Simulation summary

## one substitutional hafnium atom on the molybdenum sublattice 1.7 Å below the hexagonal MoSi2(10-11) surface terminated by silicon
RPBE on rescaled rev-vdW-DF2 geometries results
remark: the same calculation in rev-vdW-DF2 missed its lab check on pure metals
substitution energy of Hf for Mo relative to bulk Hf and bulk Mo: -0.28 eV
segregation energy E_seg with respect to the same type of site at a depth of 4.6 Å (negative if this site is favoured): -0.59 eV